Calculated properties

r2SCAN+rVV10 run on ZrO2 in the tetragonal P42/nmc phase with 6.25% anion-site N substitution and compensating vacancies on 3.12% of the O sites, supercell of Zr32O58N4, σij = 0 for all components finished: mean Born dynamical charge of Zr = 5.42 e, mean Born dynamical charge of O = -2.75 e, mean Born dynamical charge of N = -3.45 e
r2SCAN+rVV10 run on ZrO2 in the monoclinic P21/c phase, in-plane cell vectors of the polar phase's (011) plane scaled by +3% biaxial strain, own orientation of lowest energy finished: mean Born dynamical charge of Zr = 5.32 e, mean Born dynamical charge of O = -2.66 e